Computed values

GGA-PBEsol run on aluminum- and germanium-doped Pca2_1 ZrO2 with the two dopants on 6.25% and 3.12% of the cation sites respectively and 1.56% of the O sites vacant for charge compensation, relaxed lattice parameters and positions (zero stress), one Zr29Al2GeO63 SQS, no configurational averaging (remark: the polar phase is strongly distorted) finished: orientationally averaged static dielectric constant, clamped cell = 33.4, low-frequency dielectric constant along [100], the long axis, at constant strain = 21.5, static relative permittivity ε_r along the b axis at constant strain = 30.9, static dielectric constant along the polar c axis at fixed strain = 47.7
LDA run on TiO2 in the rutile structure with Sn occupying 1 of the Ti sites in 8 formula units, commensurately strained (110) film on SnO2, single Cm domain at 0 K, indexed on the ideal rutile cell with a ≤ b, fixed-strain boundary conditions (remark: the same calculation in r2SCAN+rVV10 missed its lab check; the cell is polar, so this may be a frozen ferroelectric's response; undoped rutile TiO2 comes out much too soft) finished: orientationally averaged static dielectric constant = 74.8, static relative permittivity along the film normal = 79.6, total (electronic + ionic) dielectric constant along a = 67.8, b-axis static dielectric constant = 67.8, ε_c(0) = 88.8